Relaxed structures from a DFT study of Sc on Si's site at the Si core of the Frank partial of vacancy type in SiC (P63mc)

They can include metastable forms and reference structures, such as a clean host or a free molecule. Learned potentials proposed many of the starting structures, and made any amorphous part.

The defect in the dipole's cell (C360ScSi359, charge -1), relaxed in r2SCAN:
720
Lattice="15.9459 -19.0004 0.0069 16.0182 19.0004 0.1043 0 0 12.3107" pbc="T T T"
Si 19.474 -8.428 0.046
C 14.191 -6.49 0.046
C 21.254 -8.987 0.05
C 19.476 -6.542 0.065
Si 15.976 -5.93 0.061
Si 21.233 -5.854 0.068
C 16.019 -4.06 0.092
C 21.231 -3.989 0.092
C 10.704 -3.71 0.062
Si 17.783 -3.439 0.095
Si 12.542 -3.337 0.094
C 26.534 -3.279 0.114
C 17.855 -1.566 0.123
Si 16.117 -0.934 0.138
Si 21.299 -0.926 0.139
Si 24.592 1.231 0.094
C 8.986 2.871 0.115
C 14.286 3.414 0.147
C 19.49 3.412 0.122
Si 10.729 3.756 0.146
Si 21.262 3.946 0.116
Si 16.026 4.059 0.133
C 10.688 5.615 0.11
Si 7.122 5.758 0.064
C 21.285 5.818 0.089
C 16.008 5.933 0.11
Si 12.456 6.387 0.111
Si 17.771 6.567 0.102
C 7.131 7.666 0.063
C 12.467 8.266 0.093
C 17.769 8.46 0.085
Si 10.659 8.704 0.084
Si 15.992 9.081 0.086
C 10.662 10.585 0.066
C 12.681 -1.511 0.171
Si 10.972 -0.867 0.224
C 16.104 0.931 0.162
C 21.221 0.903 0.191
Si 19.503 1.541 0.158
Si 14.374 1.553 0.187
C 11.034 0.922 0.281
Si 9.216 1.028 0.391
Si 6.356 0.23 1.224
C 7.997 -3.323 1.407
Si 4.461 -2.309 1.424
C 4.498 -0.358 1.352
Si 0.804 0.324 1.444
C 16.797 -16.751 1.483
C 18.626 -14.197 1.524
C 13.247 -14.037 1.515
Si 15.042 -13.487 1.522
Si 20.413 -13.512 1.549
C 15.048 -11.569 1.546
C 9.736 -11.108 1.525
Si 13.291 -10.825 1.541
C 7.946 -8.398 1.505
Si 11.513 -8.153 1.54
C 6.166 -5.682 1.48
Si 7.969 -5.231 1.464
C 2.637 -2.904 1.455
C 6.353 2.289 1.48
Si 2.674 2.88 1.477
C 20.406 -11.582 1.574
Si 18.612 -10.992 1.562
C 18.599 -9.093 1.579
C 13.266 -8.932 1.555
C 23.927 -8.73 1.6
Si 16.829 -8.456 1.575
Si 22.121 -8.292 1.593
C 16.838 -6.568 1.598
C 22.116 -6.425 1.605
C 11.515 -6.27 1.556
Si 18.604 -5.936 1.606
Si 13.334 -5.834 1.587
Si 23.865 -5.684 1.598
C 18.63 -4.065 1.631
C 13.389 -3.984 1.629
C 23.835 -3.862 1.601
Si 15.172 -3.418 1.636
Si 20.38 -3.409 1.634
Si 9.814 -3.012 1.605
Si 25.506 -2.954 1.604
C 29.143 -2.927 1.601
Si 24.221 -1.081 1.598
C 30.92 -0.304 1.571
C 25.368 0.422 1.571
Si 27.253 0.517 1.578
C 27.394 2.52 1.598
Si 29.208 3.026 1.599
Si 8.037 3.316 1.629
Si 23.896 3.776 1.608
C 8.032 5.228 1.615
C 23.945 5.628 1.608
C 18.642 5.925 1.641
Si 25.764 5.992 1.618
Si 9.778 6.111 1.641
Si 15.124 6.542 1.646
Si 20.423 6.486 1.63
C 9.8 7.995 1.625
Si 7.986 8.392 1.604
C 15.122 8.428 1.629
C 20.423 8.374 1.617
Si 23.998 8.709 1.615
Si 13.328 8.955 1.628
Si 18.66 9.069 1.62
C 13.318 10.854 1.61
C 18.646 10.969 1.607
Si 11.508 11.328 1.601
Si 22.204 11.405 1.604
Si 16.861 11.632 1.606
C 11.491 13.24 1.588
C 16.848 13.554 1.592
Si 13.219 14.098 1.594
Si 18.643 14.17 1.583
Si 14.992 16.756 1.579
C 15.263 -1.554 1.676
C 20.46 -1.553 1.669
Si 13.538 -0.914 1.707
Si 18.708 -0.938 1.668
C 13.553 0.929 1.737
C 18.668 0.924 1.695
Si 22.216 1.47 1.724
Si 16.94 1.562 1.697
C 11.673 3.327 1.696
C 22.112 3.331 1.652
C 16.89 3.439 1.672
Si 13.404 3.997 1.683
Si 18.642 4.048 1.661
C 13.369 5.849 1.653
C 9.943 -1.179 1.792
Si 11.817 1.512 1.794
C 8.758 -0.068 2.04
C 7.281 -0.563 2.61
Si 7.181 -2.514 2.901
Si 3.573 0.306 2.926
C 14.061 -16.691 3.029
Si 15.887 -16.097 3.029
Si 8.847 -7.859 3.044
C 8.831 -5.958 3.021
Si 5.315 -4.954 3.011
C 5.349 -3.008 2.973
C 1.733 -0.325 2.97
Si 24.502 1.247 3.029
C 3.595 2.239 3.006
Si 5.409 2.912 3.029
C 15.925 -14.171 3.056
Si 17.721 -13.553 3.067
Si 12.392 -13.3 3.057
C 17.723 -11.634 3.095
C 12.39 -11.385 3.076
Si 15.947 -10.969 3.09
Si 21.269 -10.876 3.121
Si 10.641 -10.577 3.067
C 15.936 -9.073 3.108
C 21.254 -8.989 3.128
C 10.601 -8.684 3.074
Si 14.178 -8.368 3.101
Si 19.474 -8.43 3.124
Si 24.8 -8.02 3.141
C 14.19 -6.49 3.124
C 19.477 -6.544 3.142
C 24.799 -6.149 3.14
Si 15.976 -5.93 3.139
Si 21.235 -5.86 3.146
Si 10.657 -5.576 3.094
Si 26.524 -5.242 3.14
C 10.703 -3.711 3.14
Si 22.986 -3.308 3.145
Si 28.176 -2.329 3.13
C 23.144 -1.416 3.142
C 28.116 -0.271 3.115
Si 29.989 0.352 3.116
C 24.723 3.086 3.135
Si 26.561 3.317 3.141
C 5.389 4.877 3.08
Si 7.122 5.757 3.142
C 7.132 7.665 3.141
C 10.664 10.58 3.144
C 21.307 10.835 3.144
C 15.977 10.982 3.149
Si 14.176 11.56 3.146
Si 19.541 11.579 3.143
C 14.153 13.497 3.134
C 19.532 13.501 3.125
Si 15.934 14.188 3.129
C 15.922 16.116 3.117
Si 17.739 16.749 3.098
C 16.018 -4.06 3.17
C 21.245 -3.997 3.164
Si 17.781 -3.439 3.173
Si 12.541 -3.337 3.171
C 26.493 -3.312 3.154
C 17.852 -1.567 3.202
C 12.679 -1.511 3.248
Si 16.116 -0.935 3.215
Si 21.345 -0.908 3.198
C 16.105 0.93 3.237
Si 19.533 1.542 3.229
C 8.986 2.871 3.193
C 14.287 3.414 3.224
C 19.493 3.415 3.199
Si 10.729 3.756 3.223
Si 21.26 3.96 3.189
Si 16.028 4.059 3.209
C 26.615 5.244 3.154
C 10.688 5.614 3.188
C 21.284 5.83 3.17
C 16.009 5.932 3.187
Si 23.082 6.311 3.152
Si 12.457 6.386 3.188
Si 17.773 6.567 3.178
C 23.082 8.189 3.153
C 12.468 8.264 3.17
C 17.771 8.46 3.162
Si 10.661 8.7 3.162
Si 21.326 8.942 3.154
Si 15.993 9.08 3.164
Si 10.971 -0.867 3.301
C 21.264 0.915 3.253
Si 14.375 1.553 3.263
C 11.033 0.922 3.358
Si 9.215 1.028 3.468
Si 6.357 0.23 4.302
C 4.499 -0.358 4.43
Si 7.969 -5.231 4.543
C 7.997 -3.323 4.485
C 2.639 -2.905 4.532
Si 4.463 -2.309 4.502
Si 0.804 0.323 4.523
C 16.796 -16.752 4.561
C 18.626 -14.197 4.602
C 13.245 -14.038 4.592
Si 15.04 -13.488 4.599
Si 20.413 -13.512 4.627
C 15.048 -11.57 4.624
C 9.736 -11.107 4.603
Si 18.612 -10.992 4.64
Si 13.29 -10.825 4.619
C 13.266 -8.933 4.634
C 7.946 -8.398 4.583
Si 11.513 -8.153 4.619
C 11.515 -6.27 4.634
C 6.166 -5.683 4.558
C 30.919 -0.306 4.65
C 25.306 0.448 4.581
Si 27.216 0.521 4.635
C 6.353 2.289 4.558
Si 2.673 2.88 4.555
C 20.407 -11.582 4.652
C 18.599 -9.094 4.657
C 23.927 -8.733 4.68
Si 16.83 -8.456 4.653
Si 22.12 -8.296 4.672
C 16.839 -6.567 4.675
C 22.116 -6.431 4.684
Si 18.606 -5.935 4.683
Si 13.334 -5.834 4.665
Si 23.865 -5.696 4.683
C 18.636 -4.064 4.705
C 13.387 -3.984 4.706
C 23.836 -3.88 4.686
Si 15.17 -3.419 4.713
Si 20.388 -3.403 4.704
Si 9.813 -3.012 4.682
Si 25.49 -2.958 4.682
C 29.125 -2.933 4.669
C 20.474 -1.545 4.727
Si 24.221 -1.088 4.664
Si 18.717 -0.937 4.737
C 27.385 2.517 4.673
Si 29.202 3.023 4.676
Si 8.037 3.316 4.707
C 22.101 3.344 4.733
C 16.89 3.439 4.748
Si 23.89 3.782 4.68
Si 18.641 4.049 4.737
C 8.032 5.227 4.693
C 23.941 5.633 4.686
C 13.37 5.848 4.73
C 18.643 5.926 4.719
Si 25.762 5.993 4.694
Si 9.779 6.11 4.719
Si 15.125 6.541 4.723
Si 20.422 6.492 4.708
C 9.8 7.994 4.704
Si 7.986 8.389 4.683
C 15.124 8.427 4.706
C 20.422 8.378 4.696
Si 23.998 8.71 4.694
Si 13.33 8.952 4.705
Si 18.659 9.07 4.698
C 13.32 10.85 4.689
C 18.645 10.97 4.685
Si 11.51 11.316 4.684
Si 22.204 11.405 4.682
Si 16.861 11.632 4.684
C 11.497 13.23 4.676
C 16.848 13.553 4.67
Si 13.223 14.094 4.672
Si 18.643 14.17 4.661
Si 14.986 16.754 4.653
C 15.259 -1.554 4.752
Si 13.536 -0.913 4.783
C 13.55 0.929 4.811
C 18.675 0.926 4.763
Si 22.18 1.486 4.832
Si 16.943 1.562 4.768
C 11.673 3.328 4.773
Si 13.404 3.997 4.759
C 9.943 -1.179 4.87
Si 11.816 1.512 4.871
C 8.758 -0.068 5.118
C 7.281 -0.563 5.688
Si 7.181 -2.514 5.98
C 1.733 -0.325 6.048
Si 3.574 0.305 6.004
C 14.057 -16.692 6.105
Si 15.885 -16.098 6.106
C 15.923 -14.172 6.134
Si 17.72 -13.554 6.145
Si 12.389 -13.303 6.134
Si 10.64 -10.578 6.145
Si 8.847 -7.859 6.122
C 8.831 -5.958 6.099
Si 5.315 -4.954 6.089
C 5.35 -3.008 6.051
Si 24.476 1.253 6.058
C 3.595 2.239 6.084
Si 5.409 2.912 6.107
C 17.722 -11.634 6.173
C 12.389 -11.388 6.154
Si 15.947 -10.969 6.168
Si 21.269 -10.876 6.2
C 15.936 -9.074 6.186
C 21.254 -8.989 6.207
C 10.601 -8.685 6.152
Si 14.177 -8.368 6.179
Si 19.474 -8.43 6.202
Si 24.8 -8.021 6.224
C 14.19 -6.49 6.202
C 19.477 -6.544 6.22
C 24.798 -6.15 6.225
Si 15.976 -5.931 6.216
Si 21.235 -5.86 6.224
Si 10.657 -5.576 6.172
Si 26.523 -5.244 6.226
C 16.017 -4.061 6.245
C 21.244 -3.998 6.237
C 10.703 -3.711 6.218
Si 17.78 -3.439 6.245
Si 12.541 -3.337 6.249
Si 22.984 -3.307 6.226
C 26.491 -3.314 6.207
Si 28.171 -2.329 6.204
C 23.139 -1.412 6.218
C 28.093 -0.271 6.181
Si 29.98 0.353 6.188
C 24.71 3.083 6.209
Si 26.553 3.312 6.215
C 5.389 4.877 6.158
C 26.61 5.239 6.231
Si 7.122 5.757 6.22
Si 23.081 6.309 6.231
C 7.132 7.665 6.22
C 23.081 8.188 6.232
C 12.469 8.264 6.248
C 17.771 8.46 6.24
Si 10.661 8.699 6.241
Si 21.326 8.942 6.234
Si 15.993 9.08 6.242
C 10.664 10.579 6.225
C 21.307 10.835 6.223
C 15.977 10.982 6.226
Si 14.176 11.56 6.225
Si 19.541 11.579 6.221
C 14.153 13.497 6.213
C 19.533 13.501 6.203
Si 15.934 14.187 6.206
C 15.922 16.116 6.189
Si 17.739 16.748 6.174
C 17.849 -1.567 6.268
C 12.68 -1.511 6.326
Si 16.114 -0.934 6.287
Si 21.338 -0.911 6.264
C 16.099 0.931 6.306
C 21.236 0.912 6.339
Si 19.512 1.545 6.307
Si 14.371 1.554 6.337
C 8.986 2.871 6.271
C 14.285 3.415 6.301
C 19.487 3.417 6.279
Si 10.729 3.755 6.301
Si 21.252 3.969 6.267
Si 16.026 4.059 6.285
C 10.688 5.614 6.266
C 21.28 5.835 6.251
C 16.009 5.933 6.265
Si 12.457 6.386 6.266
Si 17.772 6.568 6.256
Si 10.972 -0.867 6.379
C 11.033 0.922 6.436
Si 9.215 1.028 6.546
Si 6.357 0.23 7.38
C 4.499 -0.358 7.507
C 16.796 -16.752 7.638
C 6.166 -5.683 7.635
Si 7.969 -5.231 7.62
C 7.997 -3.323 7.563
C 2.637 -2.905 7.61
Si 4.461 -2.309 7.58
Si 0.801 0.324 7.599
C 25.291 0.442 7.63
C 6.353 2.289 7.636
Si 2.673 2.88 7.632
C 18.626 -14.197 7.68
C 13.242 -14.041 7.669
Si 15.039 -13.49 7.677
Si 20.413 -13.512 7.705
C 15.046 -11.571 7.701
C 20.406 -11.582 7.73
C 9.734 -11.111 7.68
Si 18.612 -10.992 7.718
Si 13.289 -10.827 7.696
C 18.599 -9.093 7.735
C 13.266 -8.934 7.712
Si 16.829 -8.457 7.731
C 7.946 -8.399 7.662
Si 11.513 -8.153 7.697
C 11.515 -6.27 7.712
Si 13.334 -5.834 7.743
C 29.141 -2.926 7.734
Si 24.209 -1.091 7.74
C 30.915 -0.305 7.723
Si 27.211 0.519 7.708
C 27.381 2.513 7.748
C 16.848 13.554 7.747
Si 13.219 14.098 7.75
Si 18.643 14.17 7.738
Si 14.99 16.755 7.725
C 23.927 -8.731 7.761
Si 22.121 -8.292 7.752
C 16.837 -6.568 7.752
C 22.116 -6.426 7.763
Si 18.603 -5.937 7.76
Si 23.864 -5.685 7.768
C 18.627 -4.066 7.779
C 13.389 -3.984 7.783
C 23.833 -3.863 7.77
Si 15.172 -3.418 7.79
Si 20.377 -3.412 7.774
Si 9.814 -3.012 7.76
Si 25.506 -2.957 7.76
C 15.263 -1.553 7.829
C 20.451 -1.556 7.783
Si 18.699 -0.938 7.806
C 18.643 0.924 7.829
Si 16.923 1.563 7.841
Si 29.2 3.021 7.752
Si 8.038 3.316 7.784
C 22.094 3.341 7.809
C 16.884 3.44 7.826
Si 23.883 3.768 7.757
Si 13.404 3.997 7.837
Si 18.635 4.052 7.814
C 8.032 5.227 7.771
C 23.94 5.622 7.767
C 13.369 5.849 7.809
C 18.64 5.927 7.797
Si 25.76 5.987 7.772
Si 9.779 6.111 7.797
Si 15.124 6.542 7.801
Si 20.42 6.49 7.789
C 9.8 7.995 7.782
Si 7.986 8.392 7.762
C 15.123 8.428 7.784
C 20.422 8.376 7.776
Si 23.997 8.707 7.772
Si 13.328 8.954 7.784
Si 18.659 9.07 7.777
C 13.318 10.853 7.767
C 18.645 10.97 7.763
Si 11.508 11.326 7.767
Si 22.204 11.404 7.76
Si 16.861 11.632 7.762
C 11.491 13.238 7.763
C 9.944 -1.179 7.948
Si 13.538 -0.913 7.861
C 13.553 0.929 7.889
Si 11.817 1.512 7.949
Si 22.143 1.484 7.899
C 11.673 3.327 7.851
C 8.759 -0.068 8.196
C 7.282 -0.562 8.765
C 5.349 -3.008 9.128
Si 7.18 -2.514 9.057
C 1.732 -0.325 9.124
Si 3.573 0.305 9.081
Si 24.499 1.237 9.111
C 14.058 -16.692 9.182
Si 15.886 -16.098 9.183
C 15.923 -14.172 9.211
Si 17.72 -13.553 9.222
Si 12.388 -13.306 9.212
C 12.387 -11.391 9.232
Si 15.946 -10.97 9.245
Si 10.638 -10.581 9.222
C 10.601 -8.687 9.23
Si 8.847 -7.86 9.2
C 8.831 -5.958 9.177
Si 10.658 -5.576 9.25
Si 5.315 -4.954 9.167
C 26.538 -3.285 9.242
C 3.595 2.239 9.161
Si 5.409 2.912 9.184
C 5.389 4.877 9.236
C 17.722 -11.634 9.25
Si 21.269 -10.874 9.277
C 15.936 -9.074 9.263
C 21.254 -8.987 9.284
Si 14.178 -8.368 9.256
Si 19.475 -8.428 9.279
Si 24.799 -8.007 9.303
C 14.19 -6.49 9.279
C 19.476 -6.542 9.297
C 24.8 -6.136 9.304
Si 15.976 -5.93 9.294
Si 21.233 -5.854 9.303
Si 26.512 -5.184 9.316
C 16.018 -4.06 9.324
C 21.23 -3.988 9.308
C 10.704 -3.71 9.295
Si 17.782 -3.439 9.325
Si 12.542 -3.336 9.327
Si 22.977 -3.3 9.325
Si 28.178 -2.341 9.27
C 23.128 -1.397 9.308
Si 21.286 -0.928 9.314
C 28.092 -0.267 9.259
Si 29.981 0.353 9.265
C 8.987 2.871 9.348
C 24.714 3.057 9.292
Si 26.558 3.305 9.293
Si 21.252 3.957 9.343
C 26.608 5.231 9.308
C 10.688 5.615 9.344
Si 7.122 5.758 9.298
C 21.281 5.824 9.333
C 16.008 5.933 9.343
Si 23.081 6.301 9.311
Si 12.456 6.387 9.344
Si 17.771 6.568 9.335
C 7.131 7.665 9.297
C 23.081 8.182 9.311
C 12.467 8.266 9.326
C 17.769 8.46 9.319
Si 10.66 8.704 9.319
Si 21.326 8.94 9.312
Si 15.992 9.081 9.32
C 10.663 10.585 9.304
C 21.307 10.834 9.301
C 15.977 10.983 9.304
Si 14.175 11.563 9.303
Si 19.541 11.579 9.299
C 14.153 13.5 9.289
C 19.532 13.501 9.281
Si 15.933 14.189 9.284
C 15.918 16.118 9.268
Si 17.736 16.749 9.252
C 17.853 -1.566 9.351
C 12.682 -1.51 9.404
Si 16.116 -0.934 9.368
C 16.1 0.932 9.39
C 21.165 0.903 9.371
Si 19.469 1.546 9.367
Si 14.371 1.554 9.418
C 14.285 3.414 9.38
C 19.481 3.417 9.356
Si 10.73 3.756 9.379
Si 16.025 4.059 9.365
Si 10.973 -0.867 9.457
C 11.035 0.922 9.514
Si 9.216 1.028 9.624
Si 6.356 0.23 10.457
C 7.997 -3.323 10.64
C 4.498 -0.358 10.585
C 16.796 -16.752 10.715
C 13.242 -14.042 10.747
C 7.946 -8.4 10.738
C 6.166 -5.683 10.713
Si 7.97 -5.231 10.698
C 2.636 -2.904 10.687
Si 4.461 -2.309 10.657
Si 0.802 0.323 10.676
C 6.353 2.289 10.713
Si 2.673 2.88 10.709
C 18.626 -14.197 10.757
Si 15.04 -13.49 10.754
Si 20.413 -13.512 10.782
C 15.047 -11.571 10.779
C 20.406 -11.582 10.807
C 9.732 -11.115 10.758
Si 18.612 -10.992 10.795
Si 13.289 -10.826 10.773
C 18.599 -9.093 10.812
C 13.266 -8.934 10.788
C 23.926 -8.729 10.836
Si 16.83 -8.456 10.808
Si 22.121 -8.286 10.828
Si 11.513 -8.153 10.774
C 16.838 -6.568 10.83
C 22.117 -6.421 10.839
C 11.516 -6.27 10.789
Si 18.604 -5.936 10.839
Si 13.335 -5.834 10.82
Si 23.868 -5.649 10.838
C 23.79 -3.85 10.84
Si 9.814 -3.012 10.838
C 29.131 -2.93 10.823
Sc 25.395 -2.383 10.827
Si 23.59 -0.362 10.842
C 30.916 -0.305 10.801
C 25.325 0.351 10.763
Si 27.226 0.521 10.8
C 27.383 2.51 10.828
Si 29.205 3.019 10.831
Si 23.896 3.745 10.839
C 8.032 5.227 10.849
C 23.938 5.605 10.844
Si 7.985 8.394 10.838
Si 23.997 8.707 10.849
C 13.317 10.856 10.844
C 18.645 10.97 10.84
Si 11.507 11.336 10.84
Si 22.204 11.405 10.837
Si 16.861 11.633 10.84
C 11.496 13.25 10.832
C 16.847 13.554 10.825
Si 13.22 14.102 10.827
Si 18.642 14.17 10.816
Si 14.984 16.754 10.807
C 18.63 -4.064 10.861
C 13.389 -3.984 10.861
Si 15.173 -3.418 10.869
Si 20.381 -3.408 10.86
C 15.264 -1.553 10.909
C 20.463 -1.547 10.883
Si 13.539 -0.913 10.94
Si 18.705 -0.937 10.894
C 18.657 0.926 10.922
Si 22.035 1.435 10.923
Si 16.931 1.562 10.928
Si 8.038 3.316 10.862
C 11.673 3.327 10.929
C 22.114 3.29 10.88
C 16.885 3.439 10.906
Si 13.404 3.997 10.916
Si 18.636 4.05 10.895
C 13.369 5.849 10.886
C 18.64 5.926 10.876
Si 25.758 5.982 10.851
Si 9.778 6.112 10.875
Si 15.123 6.542 10.88
Si 20.42 6.488 10.867
C 9.799 7.996 10.859
C 15.121 8.429 10.862
C 20.421 8.375 10.853
Si 13.327 8.957 10.861
Si 18.659 9.07 10.854
C 9.944 -1.179 11.025
C 13.554 0.929 10.97
Si 11.817 1.512 11.027
C 8.759 -0.068 11.274
C 7.282 -0.562 11.843
Si 7.18 -2.514 12.135
Si 5.315 -4.954 12.244
C 5.349 -3.008 12.206
C 1.732 -0.325 12.202
Si 3.573 0.306 12.159
C 3.595 2.239 12.239
C 14.062 -16.691 12.261
Si 15.887 -16.097 12.261
C 15.924 -14.171 12.289
Si 17.721 -13.553 12.3
Si 12.393 -13.301 12.291
C 17.723 -11.634 12.328
C 12.389 -11.387 12.309
Si 15.947 -10.969 12.322
Si 10.64 -10.58 12.299
C 15.936 -9.074 12.341
C 10.601 -8.686 12.306
Si 14.178 -8.368 12.334
Si 8.847 -7.859 12.277
C 8.831 -5.958 12.254
Si 10.658 -5.576 12.327
C 28.109 -0.266 12.343
Si 29.988 0.353 12.344
Si 5.409 2.912 12.262
C 5.389 4.877 12.313
C 15.918 16.118 12.347
Si 17.737 16.749 12.33
Si 21.269 -10.874 12.354
Si 24.799 -8.006 12.372
C 24.799 -6.135 12.371
Si 26.511 -5.18 12.359
Si 22.979 -3.303 12.358
Si 28.18 -2.34 12.374
C 23.132 -1.403 12.373
C 24.732 3.067 12.365
Si 26.571 3.316 12.374
C 26.615 5.24 12.389
Si 23.083 6.302 12.385
C 23.081 8.183 12.386
Si 21.326 8.941 12.388
C 21.307 10.835 12.378
C 15.977 10.983 12.382
Si 14.176 11.563 12.38
Si 19.542 11.579 12.376
C 14.154 13.501 12.368
C 19.532 13.501 12.358
Si 15.933 14.189 12.362
